DFT results

Within GGA-PBEsol, the band of the bend of OH bonded to Si (mixed with the Si-O stretch of OH bonded to Si; motion of the slab's own bonds; the 3rd highest in wavenumber of 3 such; 2 modes per cell) at the reacting site before the step O-H* + SiMe3(OMe) → O-SiMe2(OMe)* + CH4 on amorphous SiO$_{2}$ surface with 4.1 OH groups per nm² (1.5 nm² surface cell) (remark: not checked against measurements; one small patch, and a learned potential made the glass) is found to have an IR intensity per cell with the field normal to the surface of 86 km/mol.